We ran PBE+D3(BJ) on a sheet of GaS [R-3m] (3 layers) and found that its energy of cleavage is 0.3 J/m^2.

We ran rev-vdW-DF2 on a two-dimensional structure of α-germanium monoselenide (2-layer-thick film) and found that its energy of cleavage is 0.5 J/m^2.

We ran PBE+D3 on a two-dimensional structure of Ga1 In1 Se2 [P3m1] (2-layer-thick film) and found that its energy of cleavage is 0.3 J/m^2.

When a two-dimensional structure of Mo1 Nb1 S4 [Pmma] (layer count 1) is calculated with PBE+D3(BJ), the energy of cleavage is 0.6 J/m^2.

When a sheet of PbSeO3 [P21/m] (2 layers) is calculated with DFT (LDA), the energy of cleavage is 1.1 J/m^2.

When a two-dimensional structure of Ge2 S3 Sn2 Te1 [Pm] (layer count 1) is calculated with rev-vdW-DF2, the energy of cleavage is 0.5 J/m^2.

When a sheet of SnCuO2 [P4mm] (3 layers) is calculated with PBE+D3(BJ), the energy of cleavage is 0.4 J/m^2.

We ran PBE+D3(BJ) on a two-dimensional structure of Hf1 S4 V1 [P2/c] (2-layer-thick film) and found that its energy of cleavage is 0.5 J/m^2.

When a two-dimensional structure of Mo1 S5 Se1 W2 [Cm] (layer count 1) is calculated with r2SCAN+D3(BJ), the energy of cleavage is 0.4 J/m^2.

We ran MACE-MPA-0+D3(BJ) (machine-learned potential) on a two-dimensional structure of Mo1 S4 W1 [C2/m] (2-layer-thick film) and found that its energy of cleavage is 0.5 J/m^2.

When a sheet of alpha-SnO [P4/nmm] (2 layers) is calculated with DFT (LDA), the energy of cleavage is 0.5 J/m^2.

We ran r2SCAN+D3(BJ) on a two-dimensional structure of Cl2 Cu2 P2 W1 [Fmm2] (2-layer-thick film) and found that its energy of cleavage is 0.4 J/m^2.

When a two-dimensional structure of Bi1 Sb1 Te3 [P2/m] (layer count 1) is calculated with PET-OMat-S+D3(BJ) (machine-learned potential), the energy of cleavage is 0.4 J/m^2.

We ran PBE+D3(BJ) on a two-dimensional structure of cadmium(II) chloride (CdCl2) [R-3m] (3-layer-thick film) and found that its energy of cleavage is 0.2 J/m^2.

We ran optB88-vdW on a two-dimensional structure of Nb1 S4 W1 [Cm] (layer count 1) and found that its energy of cleavage is 0.5 J/m^2.

We ran CHGNet 0.3.0+D3(BJ) (machine-learned potential) on a two-dimensional structure of Ge1 S1 Se1 [P3m1] (layer count 1) and found that its energy of cleavage is 0.4 J/m^2.